Formula	Symmetry	Case	Functional	Calculated band gap [eV]
Sr6IrO	P-31m	+1.6% uniaxial strain along [0001]	HSE06	0.00